{"formula": "fluorinated m-HfO2(-111) at a coverage of 18.3 F atoms nm⁻²", "case": "surface F atom (bonded to 2 Hf; 1.3 Å below the adsorbate-free surface's top heavy atom) beside intact adsorbed Si(OEt)4, coverage 0.76 per nm²", "xc": "PBEsol ΔSCF on r²SCAN+rVV10 geometries", "remark": "its lab check passed, but had no case like this; the surface is metastable, as it has a lower form; a bond of the surface opens", "F 1s core-level binding energy (CLBE, from the surface's pre-adsorption vacuum level, aligned to one measured peak) [eV]": 692.90}
{"formula": "Cl–Si(100)(2×1) with one Si–Cl bond per dimer atom", "case": "F atom (in F5Ta; bonded to Ta, and to Si of the surface) of reacted TaF5 (turned into ClF5Ta (with Cl from the slab, on Si)), coverage 0.85 per nm²", "xc": "HSE06 ΔSCF on r²SCAN+rVV10 geometries", "remark": "its lab check passed, but had no case like this; other products may be lower", "F 1s core-level binding energy (CLBE, from the surface's pre-adsorption vacuum level, aligned to one measured peak) [eV]": 692.16}
{"formula": "hydroxylated (001) surface of anatase TiO2 with 4.7 terminal OH groups per nm²", "case": "F atom (in F3Ti; bonded to Ti; one of 3 alike) of the adsorbed product of the step O-H* + TiF4 → O-TiF3* + HF, coverage 0.78 per nm²", "xc": "r²SCAN ΔSCF on r²SCAN+rVV10 geometries", "remark": "its lab check passed, but had no case like this; the real surface's full reconstruction is left out; the product may have lower forms", "F 1s core-level binding energy (CLBE, from the surface's pre-adsorption vacuum level, aligned to one measured peak) [eV]": 690.04}